Simulation summary

GGA-PBEsol predicts that C8Si3TiW4 (P3m1) has a calculated electronic band gap of 0.00 eV. PET-OMat-S (machine-learned potential) predicts that MgS4V2 (Pnnm) has a lowest optical-branch frequency at the BZ center (negative for an imaginary mode) of 66.40 cm-1. rVV10 gives C6H8In2O4 (P-1) an effective mass of electrons of 0.69 mₑ. PET-OMat-S (machine-learned potential) predicts that CuNdNi4 (Cmmm) has a cell volume per atom of 14.2 Å^3/atom.